Simulation summary

Ti6SnSb2, (10-10) film, about 12 Å thick (on the ordered crystal's own axes), with Zr for the outermost Ti; r2SCAN; calculated band gap E<sub>g</sub> 0.0 eV
YSc<sub>2</sub>Ag<sub>3</sub>S<sub>6</sub> (P31m, No. 157); SevenNet-0+D3(BJ) (machine-learned potential); formation energy per atom -1.4 eV/atom
(101)-oriented Nb<sub>4</sub>AlB surface (P4/mcc, No. 124), 5.8 Å thick; HSE06 (remark: doubtful: it includes the strain energy of another functional's geometry); surface energy γ 2.7 J m-2
ZnCd3Te4 (P1); bond-order (force field); energy of mixing ΔE<sub>mix</sub> (reference states: ZnTe and CdTe, both in space group I4/m) 27.86 meV per atom
Y<sub>3</sub>PdAl<sub>5</sub> (P31m, No. 157), neutral Y-on-Al antisite (9-fold site), 27 atoms/cell; r2SCAN; mean outward NN displacement Δr around the defect 0.113 Å; max. displacement of host atoms 0.153 Å
B20 NiSi, vanadium substituting for Ni, sublattice concentration 1/16; PET-OMat-S (machine-learned potential); substitution energy -0.7 eV
Ni6Sb (P4/mmm), Co substituting for Ni (site 2 of 3), 1 in 24; optB86b-vdW; electronic DOS in a window of about ±0.4 eV centered on the Fermi energy 1.301 states/eV per atom; spin polarization around the Fermi energy -34.76 %; net spin magnetization integrated over the cell 9.105 Bohr magnetons; max. atomic spin moment m<sub>s</sub> 1.799 Bohr magnetons
Ti2Mo3 (C2/m), (100) surface, 12.7 Å film; r2SCAN; electronic DOS in a window of about ±0.2 eV centered on the Fermi energy 1.054 states/eV per atom
Ag<sub>2</sub>PdCoF<sub>6</sub> (P-1, No. 2); r2SCAN; frequency of the lowest Γ-point optical mode (negative values denote imaginary frequencies) 39.49 cm⁻¹
LaAu<sub>9</sub>Zn<sub>3</sub> (P-1, No. 2), neutral Au interstitial, 26 atoms/cell; HSE06; electronic DOS in a window of about ±0.4 eV centered on the Fermi energy 0.282 states/eV per atom
Au<sub>5</sub>Zn<sub>4</sub>Al (P4/mmm, No. 123); r2SCAN; formation energy per atom -0.2 eV/atom
Hg<sub>3</sub>Zn<sub>2</sub>SeTe<sub>4</sub> (Imm2, No. 44), neutral Hg vacancy (site 3 of 3), 30 atoms/cell; HSE06; calculated max. energy gap near E<sub>F</sub> 0.736 eV; calculated energy of the lowest unoccupied state relative to the highest occupied state 0.000 eV
HfNiGe<sub>2</sub> (P2<sub>1</sub>/m, No. 11); r2SCAN; electronic DOS in a window of about ±0.4 eV centered on the Fermi energy 0.310 states/eV per atom
(010)-oriented Sr<sub>2</sub>UCu<sub>2</sub>S<sub>5</sub> surface (C2/m, No. 12), 7.8 Å thick; PET-OMat-S+D3(BJ) (machine-learned potential); surface energy γ 1.0 J m-2
Ta<sub>3</sub>Al<sub>2</sub> (P4/mbm, No. 127); MACE-MPA-0 (machine-learned potential); formation energy per atom -0.2 eV/atom
LaYCu2O4 (P-3m1), (11-20) surface, 5.5 Å film; vdW-DF3-opt2; IP 3.7 eV
MnFeNiGa (F-43m, No. 216); PET-OMat-S (machine-learned potential) (remark: without LO-TO splitting); top zone-centre optical mode 258 cm⁻¹
CdAl4P4Se (R3m), neutral Al vacancy (site 4 of 4), 40-atom cell; SOGGA; calculated max. energy gap near E<sub>F</sub> 0.428 eV; calculated energy of the lowest unoccupied state relative to the highest occupied state 0.000 eV
Be<sub>2</sub>HgZnTe<sub>4</sub> (P3m1, No. 156), Bi substituting for Te (next to 1 Be and 3 Zn), sublattice concentration 1/16; SevenNet-0 (machine-learned potential); substitution energy 1.3 eV
Pd5S2 (C2/c); r2SCAN; formation energy per atom -0.3 eV/atom
(110)-oriented RuSn<sub>4</sub> surface (Ccce, No. 68), 11.0 Å thick; optB86b-vdW; electronic DOS in a window of about ±0.2 eV centered on the Fermi energy 0.569 states/eV per atom
Rh4PdPt3O8 (R-3m); r2SCAN; calculated band gap E<sub>g</sub> 0.0 eV
InGa<sub>4</sub>AsSb<sub>4</sub> (R3m, No. 160), neutral As-on-Sb antisite (site 4 of 4), 30 atoms/cell; HSE06; electronic DOS in a window of about ±0.4 eV centered on the Fermi energy 0.034 states/eV per atom
ordered Mg<sub>0.5</sub>Hg<sub>0.5</sub>O (R-3m, No. 166); r2SCAN; calculated band gap E<sub>g</sub> 2.4 eV